{"compound": "Mg2AgF5", "space_group": "Cmcm", "method": "r2SCAN meta-GGA", "phononic thermal conductivity κph parallel to the crystallographic a axis at 300 K from the BTE at the r2SCAN level [W/m·K]": 4.47, "b-axis lattice thermal conductivity at 300 K from the Boltzmann transport equation with r2SCAN [W/m·K]": 3.13, "κL along c at 300 K (r2SCAN-BTE) [W/m·K]": 3.38, "r2SCAN BTE mean free path Λ50 at 50% thermal conductivity accumulation at 300 K [nm]": 16.1, "average lattice thermal conductivity κL at 300 K without isotope scattering (Boltzmann transport equation, r2SCAN) [W/m·K]": 3.67, "Γ_4ph/Γ_total of heat-carrying phonons at 300 K (r2SCAN, BTE) [%]": 15.2}
{"compound": "SnZn2GeP4", "space_group": "I-4", "method": "r2SCAN meta-GGA", "phononic thermal conductivity κph parallel to the crystallographic a axis at 300 K from the BTE at the r2SCAN level [W/m·K]": 32.72, "b-axis lattice thermal conductivity at 300 K from the Boltzmann transport equation with r2SCAN [W/m·K]": 32.72, "κL along c at 300 K (r2SCAN-BTE) [W/m·K]": 31.99, "r2SCAN BTE mean free path Λ50 at 50% thermal conductivity accumulation at 300 K [nm]": 428.3, "average lattice thermal conductivity κL at 300 K without isotope scattering (Boltzmann transport equation, r2SCAN) [W/m·K]": 35.56, "Γ_4ph/Γ_total of heat-carrying phonons at 300 K (r2SCAN, BTE) [%]": 9.9}
{"compound": "silver metagermanate", "space_group": "P2_12_12_1", "method": "r2SCAN meta-GGA", "phononic thermal conductivity κph parallel to the crystallographic a axis at 300 K from the BTE at the r2SCAN level [W/m·K]": 1.59, "b-axis lattice thermal conductivity at 300 K from the Boltzmann transport equation with r2SCAN [W/m·K]": 1.15, "κL along c at 300 K (r2SCAN-BTE) [W/m·K]": 1.38, "r2SCAN BTE mean free path Λ50 at 50% thermal conductivity accumulation at 300 K [nm]": 11.0, "average lattice thermal conductivity κL at 300 K without isotope scattering (Boltzmann transport equation, r2SCAN) [W/m·K]": 1.38, "Γ_4ph/Γ_total of heat-carrying phonons at 300 K (r2SCAN, BTE) [%]": 11.5}
{"compound": "Ga2SiTe", "space_group": "I-42d", "method": "r2SCAN meta-GGA", "phononic thermal conductivity κph parallel to the crystallographic a axis at 300 K from the BTE at the r2SCAN level [W/m·K]": 12.24, "b-axis lattice thermal conductivity at 300 K from the Boltzmann transport equation with r2SCAN [W/m·K]": 12.24, "κL along c at 300 K (r2SCAN-BTE) [W/m·K]": 10.89, "r2SCAN BTE mean free path Λ50 at 50% thermal conductivity accumulation at 300 K [nm]": 155.2, "average lattice thermal conductivity κL at 300 K without isotope scattering (Boltzmann transport equation, r2SCAN) [W/m·K]": 12.17, "Γ_4ph/Γ_total of heat-carrying phonons at 300 K (r2SCAN, BTE) [%]": 10.0}
{"compound": "Zn2HgMg2Se5", "space_group": "I-4m2", "method": "r2SCAN+rVV10", "phononic thermal conductivity κph parallel to the crystallographic a axis at 300 K from the BTE at the r2SCAN level [W/m·K]": 3.14, "b-axis lattice thermal conductivity at 300 K from the Boltzmann transport equation with r2SCAN [W/m·K]": 3.14, "κL along c at 300 K (r2SCAN-BTE) [W/m·K]": 0.99, "r2SCAN BTE mean free path Λ50 at 50% thermal conductivity accumulation at 300 K [nm]": 13.9, "average lattice thermal conductivity κL at 300 K without isotope scattering (Boltzmann transport equation, r2SCAN) [W/m·K]": 2.52, "Γ_4ph/Γ_total of heat-carrying phonons at 300 K (r2SCAN, BTE) [%]": 24.0}
{"compound": "Cu2CdGeTeS3", "space_group": "Cm", "method": "r2SCAN meta-GGA", "phononic thermal conductivity κph parallel to the crystallographic a axis at 300 K from the BTE at the r2SCAN level [W/m·K]": 3.93, "b-axis lattice thermal conductivity at 300 K from the Boltzmann transport equation with r2SCAN [W/m·K]": 3.63, "κL along c at 300 K (r2SCAN-BTE) [W/m·K]": 3.47, "r2SCAN BTE mean free path Λ50 at 50% thermal conductivity accumulation at 300 K [nm]": 126.5, "average lattice thermal conductivity κL at 300 K without isotope scattering (Boltzmann transport equation, r2SCAN) [W/m·K]": 3.64, "Γ_4ph/Γ_total of heat-carrying phonons at 300 K (r2SCAN, BTE) [%]": 15.1}
{"compound": "GaZn3AgS5", "space_group": "P1", "method": "r2SCAN+rVV10", "phononic thermal conductivity κph parallel to the crystallographic a axis at 300 K from the BTE at the r2SCAN level [W/m·K]": 5.52, "b-axis lattice thermal conductivity at 300 K from the Boltzmann transport equation with r2SCAN [W/m·K]": 3.95, "κL along c at 300 K (r2SCAN-BTE) [W/m·K]": 4.22, "r2SCAN BTE mean free path Λ50 at 50% thermal conductivity accumulation at 300 K [nm]": 203.9, "average lattice thermal conductivity κL at 300 K without isotope scattering (Boltzmann transport equation, r2SCAN) [W/m·K]": 4.63, "Γ_4ph/Γ_total of heat-carrying phonons at 300 K (r2SCAN, BTE) [%]": 16.4}
{"compound": "GaMg2AgS4", "space_group": "I-42m", "method": "r2SCAN meta-GGA", "phononic thermal conductivity κph parallel to the crystallographic a axis at 300 K from the BTE at the r2SCAN level [W/m·K]": 3.68, "b-axis lattice thermal conductivity at 300 K from the Boltzmann transport equation with r2SCAN [W/m·K]": 3.68, "κL along c at 300 K (r2SCAN-BTE) [W/m·K]": 3.19, "r2SCAN BTE mean free path Λ50 at 50% thermal conductivity accumulation at 300 K [nm]": 49.6, "average lattice thermal conductivity κL at 300 K without isotope scattering (Boltzmann transport equation, r2SCAN) [W/m·K]": 3.56, "4ph share of heat-carrying phonon scattering at T = 300 K in r2SCAN [%]": 21.3}
{"compound": "Al2GaInO6", "space_group": "C2/c", "method": "r2SCAN meta-GGA", "phononic thermal conductivity κph parallel to the crystallographic a axis at 300 K from the BTE at the r2SCAN level [W/m·K]": 5.84, "b-axis lattice thermal conductivity at 300 K from the Boltzmann transport equation with r2SCAN [W/m·K]": 5.38, "κL along c at 300 K (r2SCAN-BTE) [W/m·K]": 7.46, "r2SCAN BTE mean free path Λ50 at 50% thermal conductivity accumulation at 300 K [nm]": 49.1, "average lattice thermal conductivity κL at 300 K without isotope scattering (Boltzmann transport equation, r2SCAN) [W/m·K]": 6.31, "Γ_4ph/Γ_total of heat-carrying phonons at 300 K (r2SCAN, BTE) [%]": 5.6}
{"compound": "Cu2AgPS4", "space_group": "Pmn2_1", "method": "r2SCAN+rVV10", "phononic thermal conductivity κph parallel to the crystallographic a axis at 300 K from the BTE at the r2SCAN level [W/m·K]": 1.31, "b-axis lattice thermal conductivity at 300 K from the Boltzmann transport equation with r2SCAN [W/m·K]": 1.30, "κL along c at 300 K (r2SCAN-BTE) [W/m·K]": 1.27, "r2SCAN BTE mean free path Λ50 at 50% thermal conductivity accumulation at 300 K [nm]": 56.2, "average lattice thermal conductivity κL at 300 K without isotope scattering (Boltzmann transport equation, r2SCAN) [W/m·K]": 1.30, "Γ_4ph/Γ_total of heat-carrying phonons at 300 K (r2SCAN, BTE) [%]": 22.5}
{"compound": "BiScO3", "space_group": "R3c", "method": "r2SCAN meta-GGA", "phononic thermal conductivity κph parallel to the crystallographic a axis at 300 K from the BTE at the r2SCAN level [W/m·K]": 3.35, "b-axis lattice thermal conductivity at 300 K from the Boltzmann transport equation with r2SCAN [W/m·K]": 3.35, "κL along c at 300 K (r2SCAN-BTE) [W/m·K]": 3.48, "r2SCAN BTE mean free path Λ50 at 50% thermal conductivity accumulation at 300 K [nm]": 37.3, "average lattice thermal conductivity κL at 300 K without isotope scattering (Boltzmann transport equation, r2SCAN) [W/m·K]": 3.39, "Γ_4ph/Γ_total of heat-carrying phonons at 300 K (r2SCAN, BTE) [%]": 17.4}
{"compound": "beta-PbO", "space_group": "Pbcm", "method": "r2SCAN+rVV10", "phononic thermal conductivity κph parallel to the crystallographic a axis at 300 K from the BTE at the r2SCAN level [W/m·K]": 1.37, "b-axis lattice thermal conductivity at 300 K from the Boltzmann transport equation with r2SCAN [W/m·K]": 3.42, "κL along c at 300 K (r2SCAN-BTE) [W/m·K]": 6.84, "r2SCAN BTE mean free path Λ50 at 50% thermal conductivity accumulation at 300 K [nm]": 19.2, "average lattice thermal conductivity κL at 300 K without isotope scattering (Boltzmann transport equation, r2SCAN) [W/m·K]": 3.88, "Γ_4ph/Γ_total of heat-carrying phonons at 300 K (r2SCAN, BTE) [%]": 11.0, "measured": "PbO (phase not stated): thermal conductivity 2.77 W/(m K) (ceramic, 311 K, not fully dense, bulk density 7.98 g/cm3, high vacuum apparatus)"}